Simulation summary

We ran rev-vdW-DF2 on Ti(CH3CH(CH3)O)(CH3C(CH3)O) adsorbed on Si-terminated C54-TiSi2(111) and found that its shortest bond from adsorbate Ti to surface Si is 2.67 Å, its shortest bond from adsorbate Ti to surface Ti is 3.11 Å, its shortest bond from adsorbate C to surface Si is 2.02 Å, its C-C bond length within the adsorbate is 1.52 Å, its longest Ti-O bond length within the adsorbate is 1.81 Å and its C-O bond length within the adsorbate is 1.42 Å.